First-principles data

We ran r²SCAN on Zr2V3Al [R-3m] and found that its density of states within about 0.4 eV of the Fermi energy is 1.482 states/eV per atom.
We ran r²SCAN on orthorhombic VCr₂Pd [Ama2] (remark: doubtful: the cells may be in different spin or electronic states, so their differences needn't come from the stated change) and found that its density of states within about 0.4 eV of the Fermi energy is 0.856 states/eV per atom and its ΔH_mix relative to Cr₃Pd (Pm3̄n) and V₃Pd (Pm3̄n) is -133.3 meV per atom.
We ran HSE12s on B-site Cl in tetragonal Nb₃Ru₅B₂ [P4/mbm] (1 in 8) and found that its density of states within about 0.4 eV of the Fermi energy is 0.206 states/eV per atom.
When 1T-vanadium disulfide [P3̄m1] is calculated with r2SCAN+D3(BJ), the density of states within about 0.4 eV of the Fermi energy is 0.576 states/eV per atom, the spin polarisation near the Fermi level is 68.04 % and the highest spin magnetic moment among all atomic sites is 1.123 μB.
We ran GGA-PBEsol on neutral N in an interstitial position in tetragonal LaScGa₆ [P4/mmm] (32-atom cell) and found that its density of states within about 0.4 eV of the Fermi energy is 0.434 states/eV per atom.
We ran GGA-PBEsol on orthorhombic MnSn₄ [Fmmm] and found that its density of states within about 0.4 eV of the Fermi energy is 0.592 states/eV per atom and its highest spin magnetic moment among all atomic sites is 2.550 μB.
When orthorhombic UNi₃Pt₂ [Imm2] is calculated with HSE, the density of states within about 0.4 eV of the Fermi energy is 0.669 states/eV per atom.
When Pd-site Na in pyrite-type palladium diselenide (1 in 8) is calculated with TM, the density of states within about 0.4 eV of the Fermi energy is 0.548 states/eV per atom.
We ran rVV10 on a neutral Te vacancy (site 3 of 4) in monoclinic Pt₅PdTe₁₂ [C2/m] (36-atom cell) and found that its density of states within about 0.4 eV of the Fermi energy is 0.434 states/eV per atom.
We ran r²SCAN on O-site N in tetragonal LaYSbO₂ [I4mm] (1 in 10) and found that its density of states within about 0.4 eV of the Fermi energy is 0.167 states/eV per atom.
When Si-site In in tetragonal PuRu₂Si₂ [I4/mmm] (1 in 10) is calculated with GGA-PBEsol, the density of states within about 0.4 eV of the Fermi energy is 1.750 states/eV per atom, the spin polarisation near the Fermi level is 69.32 %, the net magnetic moment of the simulation cell (spin only) is 25.34 μB and the highest spin magnetic moment among all atomic sites is 4.778 μB.
We ran HISS on monoclinic Sn₅Ge₉ [Cm] and found that its density of states within about 0.4 eV of the Fermi energy is 0.037 states/eV per atom.
When Hf substituting for W in TaW2Mo2 [R-3m] (1 in 14) is calculated with N12, the density of states within about 0.4 eV of the Fermi energy is 0.471 states/eV per atom.
We ran GGA-PBEsol on a neutral Ir-on-Cu antisite in tetragonal IrCu₂Al₃ [P4/mmm] (24-atom cell) and found that its density of states within about 0.4 eV of the Fermi energy is 0.297 states/eV per atom.
We ran r²SCAN on U-site Lu in cubic uranium trisilicide [Pm3̄m] (1 in 8) and found that its density of states within about 0.4 eV of the Fermi energy is 0.689 states/eV per atom.
When W substituting for Pt (site 3 of 3) in Pt3Al [P4/mbm] (1 in 24) is calculated with AM05 (remark: doubtful: the cells may differ in a second way, such as a distortion that only some of them made, so their differences needn't come from the stated change), the density of states within about 0.4 eV of the Fermi energy is 0.528 states/eV per atom.
When alpha-tantalum hemicarbide [P3̄m1] is calculated with r2SCAN+rVV10, the density of states within about 0.4 eV of the Fermi energy is 0.231 states/eV per atom.
When a neutral C vacancy (site 2 of 3) in trigonal Si₅C₃ [P3m1] (32-atom cell) is calculated with HISS, the density of states within about 0.4 eV of the Fermi energy is 0.080 states/eV per atom.
We ran r2SCAN+SOC on orthorhombic Pt₄ZnAu₃ [Fmm2] and found that its density of states within about 0.4 eV of the Fermi energy is 0.621 states/eV per atom and its ΔH_mix relative to PtZn (Pmmn) and PtAu (Pmmn) is -12.81 meV per atom.
When monoclinic Ag₄Au₄Ga₂Sb [C2/m] is calculated with HSE (remark: doubtful: the k-mesh, or the interpolation on it, may be too coarse), the density of states within about 0.4 eV of the Fermi energy is 0.244 states/eV per atom.
When a neutral Mo-on-Co antisite (site 3 of 4) in tetragonal TaNb₂MoCo₁₂ [I4mm] (32-atom cell) is calculated with HSE, the density of states within about 0.4 eV of the Fermi energy is 0.463 states/eV per atom.
When tetragonal yttrium tetraboride [P4/mbm] is calculated with TM, the density of states within about 0.4 eV of the Fermi energy is 0.112 states/eV per atom.
When Ni-site Ag in cubic Pd₇Ni [Fm3̄m] (1 in 4) is calculated with r²SCAN, the density of states within about 0.4 eV of the Fermi energy is 1.195 states/eV per atom, the spin polarisation near the Fermi level is -43.58 % and the highest spin magnetic moment among all atomic sites is 1.111 μB.
We ran HSEsol on Ga-site In in tetragonal Ti₃MoGa₂ [P4/mmm] (1 in 8) and found that its density of states within about 0.4 eV of the Fermi energy is 0.417 states/eV per atom.
When a neutral Zn vacancy in La2RuZn3 [R-3m] (24-atom cell) is calculated with BEEF-vdW, the density of states within about 0.4 eV of the Fermi energy is 0.825 states/eV per atom.
We ran r2SCAN+D3(BJ) on Nb9Te4Se2 [C2/m] (remark: doubtful: the average over energy may be far from the value at the Fermi level itself, and can even change the other way) and found that its density of states within about 0.4 eV of the Fermi energy is 0.517 states/eV per atom.
When a neutral B interstitial in ZrTa2C3 [Immm] (30-atom cell) is calculated with DFT-LDA, the density of states within about 0.4 eV of the Fermi energy is 0.265 states/eV per atom.
When C-site S in orthorhombic V₃C [Cmcm] (1 in 6) is calculated with r2SCAN+rVV10, the density of states within about 0.4 eV of the Fermi energy is 0.501 states/eV per atom.
When a 2D sheet of PtTa₂S₂Se₄ is calculated with SOGGA, the density of states within about 0.4 eV of the Fermi energy is 0.175 states/eV per atom.
When Sc2SiTe [R-3m] is calculated with r²SCAN, the density of states within about 0.4 eV of the Fermi energy is 0.189 states/eV per atom.
When Ge substituting for Si (site 4 of 7) in Si6C [I-4m2] (4.17% Ge) is calculated with TASK, the density of states within about 0.4 eV of the Fermi energy is 0.020 states/eV per atom.
We ran GGA-PBEsol on the neutral C self-interstitial in rhombohedral Ge₆C [R3m] (42-atom cell) and found that its density of states within about 0.4 eV of the Fermi energy is 0.120 states/eV per atom.